Calculated properties

r2SCAN+rVV10 gives HfRuN$_{2}$ (P3m1) a mean Fermi velocity of 2.699 10⁵ m/s.